Calculated properties

Q: What does PBE+D3(BJ) give for LiZnGe in P63mc?
A: The DOS within ~0.2 eV of E_F is 0.298 states/eV per atom.

Q: What does PBEsol give for TiHf2C3 in P-3m1, #164?
A: The DOS within ~0.2 eV of E_F is 0.146 states/eV per atom, the arithmetic mean of the Voigt and Reuss shear moduli is 184.3 GPa, the Young's modulus (Voigt–Reuss–Hill average) is 445.6 GPa, the elastic stiffness constant C11 is 495.7 GPa, the elastic stiffness constant C12 is 128.5 GPa and the elastic stiffness constant C13 is 142.4 GPa.

Task: estimate the PBE result for Sr2N in R-3m.
Answer: DOS within ~0.2 eV of E_F 0.319 states/eV per atom and mean Fermi speed 4.710 10⁵ m/s

Task: estimate the WC result for MoVC in R3m, #160.
Answer: DOS within ~0.2 eV of E_F 0.791 states/eV per atom and mean Fermi speed 3.544 10⁵ m/s